AgCu (P63/mmc), on the lattice of SnCu / DFT-r2SCAN / resistivity times mean free path, ρλ (in the basal plane) 13.94 10⁻¹⁶ Ω m² / resistivity times mean free path, ρλ (along c) 9.435 10⁻¹⁶ Ω m²
Al1 Ga2 Ir3 (P4/mmm) / DFT-PBEsol / energy of formation -0.6 eV/atom